amorphous Ga-Zn-O with Ga:Zn = 2:1, Ga atom (bonded to 4 O; 3.32 Å from the defect) at an O vacancy with two H 3.4 and 5.8 Å away (charge +2; as one H on metal and a hydroxyl; the missing O was bonded to 2 Ga and 1 Zn; the metals nearest to the vacant site are Ga at 1.7 Å, Ga at 2.0 Å, Zn at 2.2 Å, Ga at 3.3 Å and Zn at 3.4 Å)
functional: LAK on r2SCAN geometries
remark: such values missed their lab check; a learned potential made the glass; includes a lasting rearrangement of the glass
⁷¹Ga NMR quadrupolar coupling parameter C_Q: 17.4 MHz

polar o-ZrO$_{2}$ with 6.25% of the cations replaced by Ga and 1.56% of the O sites left vacant as compensation, lattice-matched to the polar phase's (001) plane under +2% biaxial strain, own minimum-energy orientation, cation disorder from a single Zr$_{30}$Ga$_{2}$O$_{63}$ SQS
functional: r2SCAN+rVV10
effective coordination number of gallium: 4.8
mean bond distance of Ga to its bonded neighbours: 1.962 angstrom
effective coordination number of zirconium: 6.4
mean bond distance of Zr to its bonded neighbours: 2.144 angstrom
effective coordination number of oxygen: 3.2
mean bond distance of O to its bonded neighbours: 2.132 angstrom

low-cristobalite SiO$_{2}$ (101) facet terminated by single silanols at 4.9/nm², C atom (in C2H4Al; bonded to 2 H, C and Al; one of 2 alike) of the adsorbed product of the step O-AlEt2* → O-Al(CH2CH2)* + C2H6 (earlier: AlEt3 monomer binds at O-H and loses Et as C2H6), adsorbed at an areal density of 0.61/nm²
functional: HSE06 ΔSCF on r2SCAN+rVV10 geometries
remark: its lab check passed, but had no case like this; the product may have lower forms
binding energy E$_{b}$ of the carbon 1s level with respect to the vacuum level of the surface without adsorbates (calibrated to one measured line): 288.45 eV

transition state of the gas-phase abstraction Cu(P(CH3)3)(acac) + NH2 → Cu(P(CH2)(CH3)2)(acac) + NH3, doublet path; acac: acetylacetonate
functional: ωB97X-D3(BJ)
breaking C–H bond length: 1.51 angstrom
Mayer bond order for the C-H bond being cleaved: 0.51
d(N–H) of the forming bond: 1.26 angstrom
Mayer's bond order for the nascent nitrogen-hydrogen bond: 0.48

beta-Si$_{3}$N$_{4}$ (P6$_{3}$/m), H$_{i}$–H$_{i}$ center, spin magnetic moments of 1 and 0 μB in charge states -1 and -2, respectively, metastable in charge state -1
functional: HSE06
remark: one charge is never the lowest (negative U); the pair isn't bound at some charges
generalised configuration coordinate offset ΔQ between the -1 and -2 charge states: 1.37 amu^½ Å
largest single-atom relaxation between charge states -1 and -2: 0.29 angstrom

wurtzite AlN (P63mc), Y on Al's site next to interstitial N, in its lowest form at each charge
functional: HSE06
remark: not checked against measurements
hydrostatic strain-induced shift in formation energy for charge state q = -1 at ΔV/V = -1.5%, with E$_{F}$ at the valence band maximum: 444 meV
hydrostatic strain-induced shift in formation energy for charge state q = -1 at ΔV/V = +1.5%, with E$_{F}$ at the valence band maximum: -433 meV
change in defect formation energy at -2% biaxial strain in the (001) plane for charge state -1, with the Fermi level at the VBM: 1456 meV
change in defect formation energy at +2% biaxial strain in the (001) plane for charge state -1, with the Fermi level at the VBM: -1397 meV
change in defect formation energy at -1% strain under uniaxial stress along [100] for charge state -1, most favorable orientation, Fermi level at the VBM: 252 meV
change in defect formation energy at +1% strain under uniaxial stress along [100] for charge state -1, most favorable orientation, Fermi level at the VBM: -263 meV

RuO4 adsorbed on Ru/Si-terminated CsCl-type RuSi(110) precovered with 16.5 Ru per nm², 0.97 nm² cell
functional: r2SCAN+rVV10//rev-vdW-DF2
remark: the same calculation in rev-vdW-DF2 missed its lab check on clean surfaces; the surface itself rearranges; may include the slab's own magnetism; it may split as it lands
binding energy to the surface (negative if bound): -7.85 eV
ΔE$_{ads}$ relative to the clean surface (positive = weaker adsorption): -2.41 eV

Se vacancy with added F near the interface of h-BN on monolayer WSe2, 1.6 Å from interface 1, on the WSe$_{2}$ monolayer side
functional: HISS
remark: one site in one model; one charge is only metastable; includes a wider rearrangement of the stack; the same calculation in HSE06 missed its lab check
(-1/-2) charge transition level above the VBM of monolayer WSe$_{2}$: 2.00 eV

reaction SiHCl3* → SiCl3* + H* on Si-terminated PtSi(011) (axes b < a < c) precovered with 3.8 CH2CHCH2 per nm², slab cell with a surface area of 1.58 nm²
functional: harmonic transition-state theory on rev-vdW-DF2
remark: this method missed its lab check on clean surfaces' barriers; the barrier may be too high, as the path starts above the reactants' lowest state; may be too fast, as any rise to the separated fragments isn't counted
decadic logarithm of the forward rate coefficient in s⁻¹ at 200 °C: 2.5
decadic logarithm of the forward rate coefficient in s⁻¹ at 300 °C: 4.2
decadic logarithm of the forward rate coefficient in s⁻¹ at 400 °C: 5.4
base-10 logarithm of the reaction probability per incident gas molecule at 300 °C, if not blocked by the layer: -8.5

monolayer MoS$_{2}$ containing F_S substitutional defects at 2.9 nm⁻², recoil ejection of MoF from the surface, outward kick normal to the surface on all of MoF including shared ligands, 5 Mo-S and 1 F-Mo bonds to the surface, Mo 1.53 Å below the highest atom, A = 1.40 nm², T = 0 K
functional: r²SCAN
remark: not checked against measurements
single-point removal energy of neutral MoF with no geometry optimization: 11.10 eV

amorphous In-Zn-O with In:Zn = 1:5, O atom (bonded to 4 Zn; 3.32 Å from the defect) at interstitial H (charge -1; as H on metal; nearest metals Zn at 1.7 Å, Zn at 1.7 Å, Zn at 1.9 Å, Zn at 3.1 Å and Zn at 3.2 Å)
functional: r²SCAN
remark: such values missed their lab check; a learned potential made the glass; usually not the lowest form at this charge
¹⁷O QCC (C_Q): 2.71 MHz
η$_{Q}$: 0.69

wurtzite ZnO (P63mc), Li on Zn's site next to N on O's site, charge -1, spin 1/2, about C3v symmetry, nucleus: O with 4 Zn at 1.96 to 2.02 Å, 3.07 Å from the atom with the most spin, mean of 3 alike
functional: HSE06
p-orbital spin population in the atom's PAW sphere: 0.019 electrons